{"formula": "PbCu2Br6", "sg": "P21", "xc": "r2SCAN+rVV10", "E_f [eV/atom]": -0.59}
{"formula": "Pd2IBrCl2", "sg": "P1", "xc": "r2SCAN+rVV10", "magnetic moment per atom [μB per atom]": 0.00}